Computed values

With VASP (PBEsol with hybrid band edges), we obtain for SnSe, doped with 10^18.92 cm⁻³ Na, grown at 350 °C with anion share 0.9 a log₁₀(p/cm⁻³) of 18.92, a log₁₀ of the charge carried by compensating defects in e per cm³ of 12.96 and a solute supersaturation Δμ of -0.167 eV.